- Os2Al3 [I4/mmm], freestanding 1.1 nm thick membrane with (110) surface orientation, made, conduction along [1-10] at 300 K, 5 atomic planes thick: PBEsol + non-self-consistent spin-orbit coupling on rescaled r2SCAN geometries (remark: not checked against measurements) width-normalised ballistic conductance for a chemical potential shift of -0.2 eV 7.18 G₀/nm, width-normalised ballistic conductance for a chemical potential shift of -0.1 eV 7.45 G₀/nm, width-normalised ballistic conductance for a chemical potential shift of +0.1 eV 5.57 G₀/nm, width-normalised ballistic conductance for a chemical potential shift of +0.2 eV 4.90 G₀/nm
- Ru [P6_3/mmc], freestanding 0.68 nm thick membrane with (11-20) surface orientation, made, 5 atomic layers thick, top surface covered by an ordered chlorine overlayer at 5 atoms nm⁻², T = 300 K, current ∥ [0001]: DFT-r2SCAN (remark: not checked against measurements; magnetic here, unlike the bulk, perhaps spuriously; functionals differ widely on its moments) ballistic Landauer conductance per width 7.35 G₀/nm, Sharvin conductance per unit cross section GSh/A 0.841 ×10¹⁵ S/m², Sharvin conductance per unit area relative to the bulk value 0.501, fraction of bulk conductivity at the same constant scattering time 0.211, percentage of ballistic conductance carried by majority-spin electrons 52 %, ballistic conductance normalized to the clean-film value in the same crystallographic direction 0.758
- TaSi2 [P6_222], freestanding 1.75 nm thick membrane with (0001) surface orientation, made, conduction along [10-10] at 300 K, 8 atomic planes thick: PBEsol on rescaled r2SCAN geometries (remark: not checked against measurements) ballistic Landauer conductance per width 9.86 G₀/nm, Sharvin conductance per unit cross section GSh/A 0.438 ×10¹⁵ S/m², Sharvin conductance per unit area relative to the bulk value 1.22, fraction of bulk conductivity at the same constant scattering time 0.858
- TaC [Fm-3m], freestanding 2.97 nm thick membrane with (111) surface orientation, made, 23-atomic-layer slab, Ta termination on both surfaces, 300 K, current ∥ [10-1]: PBEsol + non-self-consistent spin-orbit coupling on rescaled r2SCAN geometries (remark: not checked against measurements) ballistic Landauer conductance per width 22.3 G₀/nm, Sharvin conductance per unit cross section GSh/A 0.585 ×10¹⁵ S/m², Sharvin conductance per unit area relative to the bulk value 0.541, fraction of bulk conductivity at the same constant scattering time 0.321
- OsAl [Pm-3m], freestanding 1.91 nm thick membrane with (110) surface orientation, made, conduction along [001] at 300 K, 9 atomic planes thick: DFT-r2SCAN (remark: not checked against measurements) width-normalised ballistic conductance for a chemical potential shift of -0.2 eV 29.5 G₀/nm, width-normalised ballistic conductance for a chemical potential shift of -0.1 eV 28.8 G₀/nm, width-normalised ballistic conductance for a chemical potential shift of +0.1 eV 26.7 G₀/nm, width-normalised ballistic conductance for a chemical potential shift of +0.2 eV 25.1 G₀/nm
- Ni2Al3 [P-3m1], freestanding 0.4 nm thick membrane with (11-20) surface orientation, made, conduction along [0001] at 300 K, 2 atomic planes thick: PBEsol on rescaled r2SCAN geometries (remark: not checked against measurements) ballistic Landauer conductance per width 5.86 G₀/nm, Sharvin conductance per unit cross section GSh/A 1.13 ×10¹⁵ S/m², Sharvin conductance per unit area relative to the bulk value 2.45, fraction of bulk conductivity at the same constant scattering time 1.74
- AuAl2 [Fm-3m], freestanding 1.7 nm thick membrane with (110) surface orientation, made, conduction along [001] at 300 K, 8 atomic planes thick: PBEsol on rescaled r2SCAN geometries (remark: not checked against measurements) ballistic Landauer conductance per width 14.2 G₀/nm, Sharvin conductance per unit cross section GSh/A 0.647 ×10¹⁵ S/m², Sharvin conductance per unit area relative to the bulk value 0.872, fraction of bulk conductivity at the same constant scattering time 0.631
- Au [Fm-3m], free-standing 1.19 nm thick (111) film, 5 atomic layers, with 6.8 Cl atoms/nm² adsorbed in an ordered layer on the top face, 300 K, current along [10-1]: PBEsol + non-self-consistent spin-orbit coupling on rescaled r2SCAN geometries (remark: not checked against measurements; the adsorbed atoms are so close that they probably repel and overlap) width-normalised ballistic conductance for a chemical potential shift of -0.2 eV 9.80 G₀/nm, width-normalised ballistic conductance for a chemical potential shift of -0.1 eV 10.3 G₀/nm, width-normalised ballistic conductance for a chemical potential shift of +0.1 eV 10.1 G₀/nm, width-normalised ballistic conductance for a chemical potential shift of +0.2 eV 10.1 G₀/nm
- Ag [Fm-3m], freestanding 1.19 nm thick membrane with (111) surface orientation, made, 5 atomic layers thick, top surface covered by an ordered chlorine overlayer at 6.9 atoms nm⁻², T = 300 K, current ∥ [10-1]: RPBE on rescaled r2SCAN geometries (remark: not checked against measurements; the adsorbed atoms are so close that they probably repel and overlap) ballistic Landauer conductance per width 9.90 G₀/nm, Sharvin conductance per unit cross section GSh/A 0.631 ×10¹⁵ S/m², Sharvin conductance per unit area relative to the bulk value 0.728, fraction of bulk conductivity at the same constant scattering time 0.550, ballistic conductance normalized to the clean-film value in the same crystallographic direction 0.710